Computed values

compound  case  theory  remark  infrared intensity (per cell, field normal to the surface) [km/mol]
amorphous SiO$_2$ with 4.1 OH/nm²  band of the symmetric C-H stretch of CH2 bonded to C and N (mixed with the symmetric C-H stretch of CH3 bonded to N; 2 modes per cell) at the reacting site before the step O-H* + O-Hf(NEtMe)3* → (O)2Hf(NEtMe)2* + HNEtMe (earlier: Hf(NEtMe)4 binds at O-H and loses NEtMe as HNEtMe), 1.5 nm² surface cell  DFT (PBEsol)  not checked against measurements; one small patch, and a learned potential made the glass  15
H/Si(110) (H-capped everywhere but the reacting site)  band of the Ge-H stretch of GeH3 bonded to Ge (one mode per cell) at the reacting site before the step GeH3* → GeH* + H2(g) (at two bonded surface atoms (Ge-GeH3 and Ge-H)), 1.3 nm² surface cell  r²SCAN+rVV10  not checked against measurements; this method's intensities are noisy on Si and Ge, and weak ones by twofold or more  0.0